Simulation summary

MACE-MPA-0 (machine-learned potential) run on monoclinic Sn₂Cr₃S₈ [C2/m] finished: atomic volume = 21.0 Å3/atom